{"compound": "Ca2CuO2F2", "space_group": "I4/mmm", "method": "r2SCAN", "mass density [g/cm^3]": 4.09, "signed distance to the hull of all other phases (positive above) [meV/atom]": 12, "cohesive energy (E_coh) [eV per atom]": 5.17}
{"compound": "BaNa2Te4V", "space_group": "P-42_1c", "method": "r2SCAN", "maximum local magnetic moment [μB]": 1.30, "μ_0M [T]": 0.04, "magnitude of the spin polarization at the Fermi level [%]": 100, "energy by which FM order is favored over the best competing order [meV per magnetic atom]": 5}
{"compound": "Be2F5Na", "space_group": "C2", "method": "r2SCAN+rVV10", "heat of formation [eV per atom]": -3.38}
{"compound": "H8Rh3", "space_group": "I4/mmm", "method": "r2SCAN", "heat of formation [eV per atom]": -0.03}
{"compound": "Be2Pt", "space_group": "Fddd", "method": "r2SCAN", "net spin moment [Bohr magnetons per atom]": 0.00}
{"compound": "Au2NbScZr2", "space_group": "P4/mmm", "method": "r2SCAN", "modulus of rigidity (G) [GPa]": 31, "tensile modulus [GPa]": 85}
{"compound": "Eu8Bi4H2O", "space_group": "I4/mmm", "method": "r2SCAN+rVV10", "net spin moment [Bohr magnetons per atom]": 3.73}
{"compound": "sodium lithium sulfate (NaLiSO4)", "space_group": "I-4", "method": "r2SCAN", "heat of formation [eV per atom]": -1.99}
{"compound": "HgMgRb4Te4", "space_group": "I222", "method": "PBE", "net spin moment [Bohr magnetons per atom]": 0.00}
{"compound": "Bi4SnTe7", "space_group": "P3m1", "method": "r2SCAN+rVV10", "cell volume per atom [A^3/atom]": 34.5}
{"compound": "GeMgMn", "space_group": "P4/nmm", "method": "HSE06", "calculated band gap [eV]": 0.00}
{"compound": "BaCl4Cr", "space_group": "I4/mcm", "system": "double counting: following, kelvin: 600", "method": "PBEsol+DMFT at 600 K", "magnetic-ion PDOS normalized to the total DOS at the poorer DMFT gap edge (0 when the gap is absent or determined by a wide band) [%]": 73, "mean long-time local moment on chromium in dynamical mean-field theory [μB]": 4.0}
{"compound": "Cl3CuFK2", "space_group": "Amm2", "method": "r2SCAN+rVV10", "net spin moment [Bohr magnetons per atom]": 0.00}
{"compound": "Na2CdH4", "space_group": "Fddd", "system": "element: H", "method": "r2SCAN", "calculated bandgap after full hydrogen extraction [eV]": 0.00}
{"compound": "YAuTe2", "space_group": "P3m1", "method": "HSE06", "calculated band gap [eV]": 1.07}
{"compound": "lead(IV) fluoride (PbF4)", "space_group": "I4/mmm", "method": "r2SCAN", "calculated band gap [eV]": 2.72}
{"compound": "CsFeBr2F", "space_group": "I4/mmm", "system": "element: Fe", "method": "PBEsol+U+V (U and V by linear response)", "highest PBEsol+U+V on-site magnetic moment [μB]": 3.39}
{"compound": "BaCuMnSb2", "space_group": "I-4m2", "method": "PBE", "net spin moment [Bohr magnetons per atom]": 0.80}
{"compound": "Br3CsRh", "space_group": "Pm-3m", "method": "r2SCAN", "maximum local magnetic moment [μB]": 0.92, "μ_0M [T]": 0.08, "magnitude of the spin polarization at the Fermi level [%]": 41, "energy by which FM order is favored over the best competing order [meV per magnetic atom]": 17}
{"compound": "AgF8HgNa4", "space_group": "Cmmm", "method": "r2SCAN", "maximum local magnetic moment [μB]": 0.52, "μ_0M [T]": 0.00, "energy by which FM order is favored over the best competing order [meV per magnetic atom]": -23}
{"compound": "Cs4BaU3O12", "space_group": "I-4m2", "method": "HSE06", "calculated direct band gap [eV]": 3.74}
{"compound": "BaH3NbO5", "space_group": "P1", "method": "r2SCAN+rVV10", "bulk elastic modulus [GPa]": 63}
{"compound": "RbZn4As3", "space_group": "R-3m", "method": "r2SCAN", "modulus of rigidity (G) [GPa]": 29, "tensile modulus [GPa]": 73}
{"compound": "EuInPt2", "space_group": "Cmcm", "method": "PBE", "net spin moment [Bohr magnetons per atom]": 0.00}
{"compound": "Hf9Re4Si", "space_group": "P6_3/mmc", "method": "r2SCAN", "mass density [g/cm^3]": 14.49, "signed distance to the hull of all other phases (positive above) [meV/atom]": -19, "cohesive energy (E_coh) [eV per atom]": 6.99, "N(E_F) [per eV per atom]": 0.61}
{"compound": "rubidium hexafluorotantalate(V) (RbTaF6)", "space_group": "R-3", "method": "an optimally tuned hybrid with spin-orbit coupling", "calculated band gap [eV]": 11.58}
{"compound": "Ba2FeGeO6", "space_group": "R-3m", "method": "r2SCAN+U", "mass density [g/cm^3]": 6.35, "signed distance to the hull of all other phases (positive above) [meV/atom]": 29}
{"compound": "BiRbSr", "space_group": "P4/nmm", "method": "r2SCAN+rVV10", "net spin moment [Bohr magnetons per atom]": 0.00}
{"compound": "AlIr4Mn2Sb", "space_group": "P4/mmm", "method": "r2SCAN", "net spin moment [Bohr magnetons per atom]": 0.00}
{"compound": "AgFe2KTe4", "space_group": "P2", "method": "r2SCAN+rVV10", "maximum local magnetic moment [μB]": 3.32, "μ_0M [T]": 0.00, "energy by which FM order is favored over the best competing order [meV per magnetic atom]": -280}
{"compound": "CuSe2Br", "space_group": "P21/c", "method": "r2SCAN+D4", "calculated band gap [eV]": 0.85}
{"compound": "strontium bromoiodide (SrIBr)", "space_group": "Pnma", "method": "HSE06+D3", "heat of formation [eV per atom]": -2.21}